Calculated properties

PET-MAD-S 1.6 (machine-learned potential) predicts that a Sr_Ba center in BaPt4Si4 (#87) (substituted fraction x = 1/4) has a substitution energy of 0.02 eV.

SevenNet-0 (machine-learned potential) predicts that a P_O center (site 4 of 4) in Zn3Ta2O8 (#15) (substituted fraction x = 1/16) has a substitution energy of 4.83 eV.